Simulation summary

| crystal | symmetry | case | method | remark | result |
|---|---|---|---|---|---|
| rhombohedral barium titanium oxide | - | ruthenium replacing titanium | HSE06 | less sure for a partly filled d or f shell; a charge may not be stable; the host's gap is unsure | transition level above valence band (+4/+3) 0.05 eV; transition level below conduction band (+4/+3) 4.11 eV |
| Ga₃AlP₄ | P-43m | platinum replacing aluminum, ordered phase of the alloy | DD-RSH-CAM | spin-orbit coupling matters here, and is left out; less sure for a partly filled d or f shell; a lower state may be missing; a charge may not be stable | transition level above valence band (+1/0) 0.83 eV; transition level below conduction band (+1/0) 1.55 eV; transition level above valence band (0/-1) 1.00 eV; transition level below conduction band (0/-1) 1.38 eV |
| rock-salt magnesia | - | sodium replacing magnesium paired with sodium replacing magnesium, global-minimum configuration found for each charge state | HSE06 | not checked against measurements | transition level above valence band (0/-1) 0.55 eV; pressure coefficient of the transition level's height above the valence band (0/-1) -1 meV/GPa; pressure coefficient of the transition level's depth below the conduction band (0/-1) 66 meV/GPa |
| zinc-blende gallium(III) arsenide | F-43m | vacant arsenic site paired with zinc replacing gallium, net spin moment: 1 μB for charge +1, 0 μB for charge 0, metastable defect configuration for charge 0 | HISS | one charge is never the lowest (negative U); this method missed its lab check | transition level above valence band (+1/0) 0.40 eV; transition level below conduction band (+1/0) 1.31 eV |
| polar orthorhombic hafnium dioxide | Pca2₁ | lanthanum replacing hafnium, net spin moment: 2 μB for charge +1, 1 μB for charge 0, metastable defect configuration for charge 0 | HISS | the same atoms are lower as another defect; the host itself traps this carrier about as well; this method missed its lab check | transition level above valence band (+1/0) 1.07 eV; transition level below conduction band (+1/0) 5.89 eV |
| zinc-blende GaSb | F-43m | Ti on Ga's site, net spin 1 μB at charge 0 and 2 μB at charge -1 | HISS | this method missed its lab check | transition level above valence band (0/-1) 0.44 eV; transition level below conduction band (0/-1) 0.64 eV |
| monoclinic gallia | - | hydrogen interstitial defect paired with carbon replacing oxygen, O site surrounded by 3 Ga atoms averaging 1.91 Å away, m_tot(q = +1) = 0 μB, m_tot(q = 0) = 1 μB, q = +1 not in its ground-state configuration | HISS | one charge is never the lowest (negative U); this method missed its lab check | transition level above valence band (+1/0) 3.35 eV; transition level below conduction band (+1/0) 2.04 eV |
| luzonite-type Ga₃AlAs₄ | - | antimony replacing gallium, ordered phase of the alloy | G0W0 from r2SCAN + r2SCAN relaxation energies | not converged with the cell's size; not checked against measurements | transition level above valence band (+2/+1) 0.85 eV; transition level above valence band (+1/0) 1.25 eV |
| densified glassy SiO₂ with a single Ga interstitial | - | ground-state site in each structural model, averaged over models | PBEsol on r2SCAN geometries | not checked against measurements; the glass is a bond-switching model | transition level above valence band (+3/+1) 0.60 eV; transition level above valence band (+1/0) 4.44 eV |
| MgZnSe₂ | P-4m2 | rhenium replacing zinc, ordered phase of the alloy | DD-RSH-CAM | spin-orbit coupling matters here, and is left out; less sure for a partly filled d or f shell | transition level above valence band (+3/+2) 0.44 eV; transition level below conduction band (+3/+2) 3.31 eV; transition level above valence band (+2/+1) 1.03 eV; transition level below conduction band (+2/+1) 2.73 eV; transition level above valence band (+1/0) 1.49 eV; transition level below conduction band (+1/0) 2.26 eV |
| α-quartz SiO2 | P3221 | Ga on Si's site next to interstitial Na, in its lowest form at each charge | r2SCAN | one charge would lose its carrier to a band; not checked against measurements | transition level above valence band (+1/0) -0.08 eV; pressure coefficient of the transition level's height above the valence band (+1/0) 25 meV/GPa; pressure coefficient of the transition level's depth below the conduction band (+1/0) 68 meV/GPa |
| GaAlSb2 | P-4m2 | Zr on Ga's site, an ordered alloy | G0W0 from r2SCAN + r2SCAN+rVV10 relaxation energies | spin-orbit coupling matters here, and is left out; less sure for a partly filled d or f shell; not converged with the cell's size; not checked against measurements | transition level above valence band (+1/0) 0.81 eV |
| wurtzite GaN | P63mc | In on Ga's site next to interstitial N, net spin 1 μB at charge 0 and 0 μB at charge -1 | HISS | the pair isn't bound at some charges; this method missed its lab check | transition level above valence band (0/-1) 3.07 eV; transition level below conduction band (0/-1) 0.98 eV |
| hafnium zirconate | P-1 | palladium interstitial defect, ordered phase of the alloy | G0W0 from r2SCAN + r2SCAN relaxation energies | a lower state may be missing; less sure for a partly filled d or f shell; a charge may not be stable; the carriers may be the host's own; the host's gap may be too narrow; not converged with the cell's size; not checked against measurements | transition level above valence band (-2/-3) 5.71 eV |
| diamond cubic elemental silicon | - | nickel interstitial defect paired with zinc at a substitutional site, global-minimum configuration found for each charge state | r2SCAN | the spin is unsure | transition level above valence band (0/-1) 0.38 eV; pressure coefficient of the transition level's height above the valence band (0/-1) 18 meV/GPa; pressure coefficient of the transition level's depth below the conduction band (0/-1) -36 meV/GPa |
| aluminum atom replacing tungsten next to a missing selenium atom in a free-standing 2H-WSe₂ monolayer | - | - | r2SCAN+rVV10+SOC | such values missed their lab check | transition level above valence band (+1/0) -0.15 eV; transition level below conduction band (+1/0) 1.57 eV; transition level relative to the vacuum level (+1/0) -5.24 eV; transition level above valence band (0/-1) 0.71 eV; transition level below conduction band (0/-1) 0.70 eV; transition level relative to the vacuum level (0/-1) -4.38 eV |
| orthorhombic lead zirconium oxide | - | chromium replacing zirconium | HSE06 | less sure for a partly filled d or f shell; a charge may not be stable; the host's gap is unsure; this method missed its lab check | transition level above valence band (+2/+1) 0.28 eV; transition level below conduction band (+2/+1) 3.64 eV; transition level above valence band (+1/0) 0.70 eV; transition level below conduction band (+1/0) 3.23 eV; transition level above valence band (0/-1) 0.85 eV; transition level below conduction band (0/-1) 3.08 eV |
| wurtzite aluminium nitride | P6₃mc | palladium replacing aluminum, total spin moment of 3 μB in the 0 charge state and 2 μB in the -1 charge state | r2SCAN | this method missed its lab check | transition level above valence band (0/-1) 2.12 eV; transition level below conduction band (0/-1) 2.79 eV |
| monoclinic ZrO2 | P21/c | Cd on Zr's site, net spin 2 μB at charge +2 and 1 μB at charge +1 | r2SCAN | the same atoms are lower as another defect; one charge would lose its carrier to a band; depends on the cell's size; the host itself traps this carrier about as well; this method missed its lab check | transition level above valence band (+2/+1) -0.14 eV; transition level below conduction band (+2/+1) 4.30 eV |
| zinc-blende gallium(III) phosphide | F-43m | zinc replacing gallium paired with cadmium replacing gallium, global-minimum configuration found for each charge state | DD-r2SCAN | the pair may not be bound; not checked against measurements | transition level above valence band (-1/-2) 0.56 eV; pressure coefficient of the transition level's height above the valence band (-1/-2) 4 meV/GPa; pressure coefficient of the transition level's depth below the conduction band (-1/-2) -22 meV/GPa |
| ferroelectric LiTaO3 | R3c | P on Ta's site | DD-RSH-CAM | - | transition level above valence band (+2/0) 2.72 eV; transition level below conduction band (+2/0) 3.82 eV; transition level above valence band (0/-2) 5.25 eV; transition level below conduction band (0/-2) 1.30 eV |
| c-boron nitride | - | potassium replacing boron | HSE06 | not converged with the cell's size; the host's gap may be too narrow | transition level above valence band (+2/+1) 0.84 eV; transition level below conduction band (+2/+1) 4.95 eV; transition level above valence band (+1/0) 1.68 eV; transition level below conduction band (+1/0) 4.11 eV; transition level above valence band (0/-1) 2.10 eV; transition level below conduction band (0/-1) 3.69 eV |
| Ge₄SeS₃ | P-1 | tin replacing sulfur, ordered alloy, Wyckoff position 2i, coordinated by 3 Ge at an average distance of 2.43 Å | r2SCAN+rVV10 with HSE06 band edges | a charge may not be stable | transition level above valence band (0/-1) 0.82 eV; transition level below conduction band (0/-1) 0.79 eV; transition level above valence band (-1/-2) 0.89 eV; transition level below conduction band (-1/-2) 0.73 eV |
| indium gallium zinc oxide | P2/m | vacant gallium site paired with a zinc-on-gallium antisite defect, ordered cation arrangement, net magnetization 3 μB (q = +1), 2 μB (q = 0), local-minimum rather than ground-state structure for q = +1 | HSE06 | the same atoms are lower as another defect | transition level above valence band (+1/0) 0.44 eV; transition level below conduction band (+1/0) 2.58 eV |
| β-trisilicon tetranitride | - | carbon replacing silicon paired with carbon replacing silicon, net spin moment: 1 μB for charge +1, 0 μB for charge 0, metastable defect configuration for charge 0 | HSE06 | the pair isn't bound at some charges | transition level above valence band (+1/0) 1.43 eV; transition level below conduction band (+1/0) 4.33 eV |
| ZB indium(III) phosphide | - | technetium replacing indium, global-minimum configuration found for each charge state | HSE06 | - | transition level above valence band (+2/+1) 0.02 eV; pressure coefficient of the transition level's height above the valence band (+2/+1) -31 meV/GPa; pressure coefficient of the transition level's depth below the conduction band (+2/+1) 120 meV/GPa |
| 4H-carborundum | - | hydrogen interstitial defect paired with a vacant silicon site, global-minimum configuration found for each charge state | DD-r2SCAN | the spin is unsure; its two charges lie on unlike sites or axes; not checked against measurements | transition level above valence band (-1/-2) 2.46 eV; pressure coefficient of the transition level's height above the valence band (-1/-2) 6 meV/GPa; pressure coefficient of the transition level's depth below the conduction band (-1/-2) -4 meV/GPa |
| rhombohedral LN | R3c | palladium interstitial defect | DD-RSH-CAM | a lower state may be missing; less sure for a partly filled d or f shell; the guest may have taken a host atom's site; this method missed its lab check | transition level above valence band (+4/+2) 2.76 eV; transition level below conduction band (+4/+2) 3.43 eV; transition level above valence band (+2/+1) 4.24 eV; transition level below conduction band (+2/+1) 1.96 eV; transition level above valence band (+1/0) 4.77 eV; transition level below conduction band (+1/0) 1.42 eV |
| cubic lanthanum(III) oxide | - | nitrogen interstitial defect | r2SCAN with HSE06 band edges | a lower state may be missing; r2SCAN misplaces the host's 4f levels; the host's gap may be too narrow | transition level above valence band (+3/+2) 0.93 eV; transition level below conduction band (+3/+2) 3.99 eV; transition level above valence band (+2/0) 1.88 eV; transition level below conduction band (+2/0) 3.05 eV; transition level above valence band (0/-1) 2.57 eV; transition level below conduction band (0/-1) 2.35 eV |
| hafnon (hafnium orthosilicate) | - | gold replacing hafnium | HSE06 | spin-orbit coupling matters here, and is left out; less sure for a partly filled d or f shell; a charge may not be stable; the carriers may be the host's own; the host's gap may be too narrow | transition level above valence band (+3/+2) 0.20 eV; transition level below conduction band (+3/+2) 7.05 eV; transition level above valence band (+2/+1) 0.53 eV; transition level below conduction band (+2/+1) 6.71 eV |
| interstitial Ir in amorphous GeS₂ | - | ground-state site in each structural model, averaged over models | DD-PBE0 on r2SCAN geometries | not checked against measurements; a learned potential made the glass; the guest binds to a flaw of the glass in some cells | transition level above valence band (+1/0) 1.05 eV; transition level above valence band (0/-1) 1.25 eV |
| YAl₃N₄ | Cm | silver replacing yttrium, ordered phase of the alloy | r2SCAN with HSE06 band edges | less sure for a partly filled d or f shell; the host's gap may be too narrow | transition level above valence band (+2/0) 0.89 eV; transition level below conduction band (+2/0) 2.82 eV; transition level above valence band (0/-1) 1.65 eV; transition level below conduction band (0/-1) 2.06 eV; transition level above valence band (-1/-2) 2.35 eV; transition level below conduction band (-1/-2) 1.36 eV |